Simulation summary

1. Na₆LaBi₃ in R3̄m: HSE06 calculated smallest direct gap 0.75 eV, density 5.23 g/cc, formation energy with respect to competing phases 42 meV per atom